compound  case  functional  remark  EA [eV]
VSeTe  sheet, uniaxial ε = +1% along the shortest lattice translation  PBE  -  5.03
WS2  sheet, uniaxial ε = +4.5% along the shortest lattice translation  PBE0@PBE  -  3.67
Pd2TeSeS2  sheet  PBE  doubtful  4.05
SnS2  sheet  HSE06@PBE  -  4.88
Bi2Se2Te  sheet, +2% biaxial strain in its plane  r2SCAN  -  5.00
VSSe  sheet, under an in-plane biaxial strain of +1%  PBE  doubtful  5.76
SnSe2  sheet  WC  -  5.30
GeSb2STe3  sheet, +1.6% uniaxial strain along a shortest lattice vector, other dimensions held  r2SCAN  doubtful  4.24
InSbSeTe2  sheet  PBE  doubtful  4.43
Hf2TeSeS2  sheet  HSE06@PBE  -  4.53
HgGeBr6  sheet  HSE06@PBE  -  5.13
Al4TeSe2S  sheet  PBEsol  doubtful  3.90
Mo2SeS3  sheet  HSE06@PBE  doubtful  3.34
BiInSe3  sheet, uniaxial strain of +3.6% in the sheet plane, transverse to the shortest primitive vector  PBEsol  -  4.95
PtSSe  sheet  LDA  doubtful  5.01
PTeAsSe2  sheet  r2SCAN  doubtful  4.62
ZrSSe  sheet, under an in-plane biaxial strain of -0.8%  HSE06@PBE  -  4.72
ZnGeCl6  sheet  LDA  -  5.31
HfZrS2Se2  sheet  PBE  -  5.26
Sn3ZnO4  sheet, under an in-plane biaxial strain of +4.5%  HSE06@PBE  doubtful  2.51
CrGeTe3  sheet, under an in-plane biaxial strain of +1.2%  PBEsol  -  4.69
SnAsSe  sheet, with the lattice vectors of GeAsSe  PBEsol  -  3.70
VReS4  sheet, uniaxial ε = +4.5% along the shortest lattice translation  LDA  -  4.85
InGaTe2  sheet  HSE06@PBE  -  3.86
GeSe  sheet  PBE  -  3.40
HfZrTiS6  sheet  PBE  -  5.47
W2Se3Te  sheet, under an in-plane biaxial strain of +2%  LDA+SOC  doubtful  4.38
As  sheet  MS2  doubtful: it relaxed to a cell whose proportions differ from the given one's by over 8%  3.73
GeBr2  sheet  HSE06@PBE  -  3.74
WCrO6  sheet, on the lattice of WMoO6  PBEsol  doubtful  8.20
Sn3MgO4  sheet, under an in-plane biaxial strain of +0.75%  PBE+D3(BJ)  doubtful  2.09
NaGaI4  sheet  PBE  -  5.10